r2SCAN meta-GGA run on (100)-oriented CaRuIrSi2 surface in I-4m2, slab thickness = 6.2 Å finished: mean nearest-neighbor separation = 2.503 Å, slab thickness d between the centres of the outermost atoms = 4.301 Å, shortest nearest-neighbor distance = 2.325 Å
r2SCAN meta-GGA run on (010)-oriented AuAg3 surface in C2/m, slab thickness = 8.6 Å finished: mean nearest-neighbor separation = 2.822 Å, slab thickness d between the centres of the outermost atoms = 7.105 Å, shortest nearest-neighbor distance = 2.808 Å
GGA-PBEsol run on Fe4PtNi in Pmmm, (110) surface, 6.2 Å film finished: mean nearest-neighbor separation = 2.473 Å, slab thickness d between the centres of the outermost atoms = 4.230 Å, shortest nearest-neighbor distance = 2.420 Å
GGA-PBEsol run on (100)-oriented Co7Ga3 surface in C2/m, slab thickness = 11.3 Å finished: mean nearest-neighbor separation = 2.388 Å, slab thickness d between the centres of the outermost atoms = 10.04 Å, shortest nearest-neighbor distance = 2.361 Å
r2SCAN meta-GGA run on (110)-oriented La4Sc surface in I4/mmm, slab thickness = 10.2 Å finished: mean nearest-neighbor separation = 3.374 Å, slab thickness d between the centres of the outermost atoms = 8.060 Å, shortest nearest-neighbor distance = 3.106 Å
r2SCAN meta-GGA run on (100)-oriented SrPd2Si2 surface in I4/mmm, slab thickness = 8.5 Å finished: mean nearest-neighbor separation = 2.568 Å, slab thickness d between the centres of the outermost atoms = 6.676 Å, shortest nearest-neighbor distance = 2.388 Å
r2SCAN meta-GGA run on (100)-oriented YCo2Si2 surface in I4/mmm, slab thickness = 5.7 Å finished: mean nearest-neighbor separation = 2.361 Å, slab thickness d between the centres of the outermost atoms = 3.975 Å, shortest nearest-neighbor distance = 2.176 Å
HSE06 hybrid DFT run on (11-20)-oriented CaAg2S2 surface in P-3m1, slab thickness = 6.2 Å finished: mean nearest-neighbor separation = 2.592 Å, slab thickness d between the centres of the outermost atoms = 4.354 Å, shortest nearest-neighbor distance = 2.538 Å
r2SCAN meta-GGA run on (100)-oriented TaVGe surface in P4/nmm, slab thickness = 3.6 Å finished: mean nearest-neighbor separation = 2.557 Å, slab thickness d between the centres of the outermost atoms = 2.465 Å, shortest nearest-neighbor distance = 2.452 Å
HSE06 hybrid DFT run on Al2CS in I-42d, (110) surface, 7.1 Å film finished: mean nearest-neighbor separation = 1.978 Å, slab thickness d between the centres of the outermost atoms = 5.636 Å, shortest nearest-neighbor distance = 1.835 Å
r2SCAN meta-GGA run on MgScCu2 in P63/mmc, (10-10) surface, 11.4 Å film finished: mean nearest-neighbor separation = 2.536 Å, slab thickness d between the centres of the outermost atoms = 9.719 Å, shortest nearest-neighbor distance = 2.356 Å
r2SCAN meta-GGA run on (11-20)-oriented ScZrP2 surface in R-3m, slab thickness = 9.2 Å finished: mean nearest-neighbor separation = 2.579 Å, slab thickness d between the centres of the outermost atoms = 7.662 Å, shortest nearest-neighbor distance = 2.485 Å
HSE06 hybrid DFT run on Ba2MgB2S6 in C2/m, (100) surface, 5.0 Å film finished: mean nearest-neighbor separation = 2.115 Å, slab thickness d between the centres of the outermost atoms = 4.733 Å, shortest nearest-neighbor distance = 1.779 Å
r2SCAN meta-GGA run on (11-20)-oriented HfAuAl surface in P63/mmc, slab thickness = 4.4 Å finished: mean nearest-neighbor separation = 2.794 Å, slab thickness d between the centres of the outermost atoms = 2.828 Å, shortest nearest-neighbor distance = 2.784 Å
r2SCAN meta-GGA run on (100)-oriented AgZnAsO4 surface in I-4, slab thickness = 12.4 Å finished: mean nearest-neighbor separation = 1.802 Å, slab thickness d between the centres of the outermost atoms = 11.92 Å, shortest nearest-neighbor distance = 1.660 Å
HSE06 hybrid DFT run on (100)-oriented AgCuAl2Te4 surface in I-42m, slab thickness = 12.1 Å finished: mean nearest-neighbor separation = 2.580 Å, slab thickness d between the centres of the outermost atoms = 12.65 Å, shortest nearest-neighbor distance = 2.424 Å